When NiBe5B [P4/mmm, no. 123] is calculated with r2SCAN meta-GGA, the volumetric mass density is 3.35 g/cm^3, the formation energy ΔEcp relative to the most competing phases is 63 meV atom⁻¹, the cohesive energy of the solid is 4.42 eV atom⁻¹ and the D(EF) is 0.16 per eV per atom.
When Li3IrO4 [P-1] is calculated with r2SCAN meta-GGA, the cell volume per atom is 9.0 Å3/atom.